First-principles data

According to DFT-PBEsol, the Sc-Pd-Ag compound Sc₃PdAg₂ (space group P4/mmm) has a B0 of 101 GPa.
At the DFT-PBEsol level, the Sc-Mo-Al-Ga compound Sc₂MoAlGa₂ (space group C2/m) shows a B0 of 115 GPa.
According to DFT-PBEsol, the Ca-Au-Zn-In compound CaAu₄ZnIn (space group I4̄m2) has a B0 of 106 GPa.
At the EAM (force field) level, the Ni-Cu-Al compound Ni₂CuAl₂ (space group P3m1) shows a B0 of 100 GPa.